First-principles data

Al4PN3 [Pm-3m] by LDA (remark: doubtful: the cell and its end members may not have kept one structure) → energy of mixing from AlN and AlP in the Fm-3m structure 570.4 meV/atom